{"formula": "Mg2AgInSe4", "sg": "Cm", "xc": "BLYP", "remark": "doubtful: the gap is so narrow that the bands may be inverted", "direction-averaged hole mass mh (harmonic mean) [m_0]": 0.732}